Calculated properties

formula; space group; case; method; remark; result
CoSi; P2_13; self-supporting film (orientation (100), thickness 0.88 nm), 16 atomic layers thick, both Co/Si surface layers 0.87 Å above the subsurface Co/Si layer as cut; PBEsol on rescaled r2SCAN geometries; this method missed its lab check on elements' work functions; work function Φ 4.64 eV
lone tungsten adatom on a pseudomorphic Au monolayer film on Ru(0001); -; -; transition-state theory on r2SCAN+rVV10; "not checked against measurements; the adatom is metastable, as it's lower once it enters or rearranges the surface; functionals disagree on its spin; the added element's arrangement is assumed; the prefactor is assumed, and may be tenfold off"; "surface exchange rate per path for the adatom at 25 °C 22000 s⁻¹; surface exchange rate per path for the adatom at 100 °C 920000 s⁻¹; surface exchange rate per path for the adatom at 250 °C 6.3e+07 s⁻¹; surface exchange rate per path for the adatom at 400 °C 6.6e+08 s⁻¹"
gas-phase ion-pair dissociation e⁻ + SiOCl → SiCl⁺ + O⁻ + e⁻; -; -; ωB97M-V//ωB97X-D3(BJ); not checked against measurements; thermochemical threshold Eth(0 K) 11.20 eV
vacant O site near the boundary between non-crystalline HfO2 and non-crystalline SiO2; -; 5.5 Å into the amorphous HfO2 from interface 1, total charge +2, reaction: H in the O vacancy + H on a nearby anion → the vacancy + H2; r2SCAN + transition-state theory with a kT/h prefactor; "one path at one site in one model; not checked against measurements"; "lg(kf/s⁻¹), ZPE-corrected, at 125 °C 2.4; lg(kf/s⁻¹), ZPE-corrected, at 400 °C 6.9"
reaction Mo((CH3)3CN)2(N(CH3)2)2* → Mo((CH3)3CN)2(CH3NCH2)(N(CH3)2)* + H* on Mo(110) precovered with 11.4 Si per nm²; -; lateral cell area: 1.75 nm²; harmonic transition-state theory on rev-vdW-DF2; "this method missed its lab check on clean surfaces' barriers; the barrier may be too high, as the path starts above the reactants' lowest state; may be too fast, as any rise to the separated fragments isn't counted"; log10 of the reaction probability per gas-surface collision at 300 °C 0.0
N on Si's site with added H near the interface of HfO2/SiO2 on Si0.75Ge0.25(001) strained to Si; -; 2.7 Å into the Si0.75Ge0.25 from interface 1, the upper (001) face of Si0.75Ge0.25 against SiO2; HSE06; "one site in one model; not checked against measurements"; passivation energy referenced to molecular H2 (negative = exothermic, EF at mid-gap of Si0.75Ge0.25) -0.84 eV
AlMeCl2 adsorbed on α-quartz SiO2(0001) with 9.7 geminal silanols per nm²; -; molecular adsorption, coverage 0.70 nm⁻²; r2SCAN+rVV10; "this method missed its lab check; counts from the monomer, though the vapour can be largely dimers"; Ead (negative values indicate attraction to the surface) -1.53 eV
TaNi2Te3; P2_1/m; relaxed using the r2SCAN functional, b the shortest axis and c the longest; r2SCAN+SOC + Boltzmann transport with a constant mean free path; "the same calculation in r2SCAN missed its lab check; without dispersion, so weakly bound layers or chains may lie too far apart; the mean Hall coefficient's sign depends on the scattering that is assumed; so anisotropic that a polycrystal's value can lie far from the mean; numerically unsure, as it hardly conducts in one direction"; 295 K ordinary Hall coeff. (low field, avg. over directions, − for electrons, + for holes) 12.8 ×10⁻¹⁰ m³/C
two-atom system of uncharged B and Y in free space; -; lowest state identified, spin-unrestricted SCF; scalar-relativistic MP2; unlike r2SCAN's; "difference between the numbers of majority- and minority-spin electrons at 0.35 Å 0.00; difference between the numbers of majority- and minority-spin electrons at 1.8 Å 0.00"
Σ3 (111)[1-10] symmetric tilt grain boundary in CsCl-type NiAl; -; -; r2SCAN; -; "shortest Al–Al interatomic distance 2.83 Å; minimum Al-Ni distance 2.34 Å; shortest Ni–Ni interatomic distance 2.36 Å"
the gas-phase dissociation Pd(allyl)F → PdF + allyl; -; -; B2GP-PLYP-D3(BJ)//ωB97X-D3(BJ); not checked against measurements; BDE at 0 K 3.08 eV
O-substituted wurtzite Ga0.75Sc0.25N (anion-site fraction 6.25%) with compensating cation vacancies (cation-site fraction 2.08%); -; σ = 0, single SQS configuration, Ga35Sc12N45O3; PBEsol; not checked against measurements; "unit-cell parameter a 3.269 Å; lattice constant c 5.195 Å"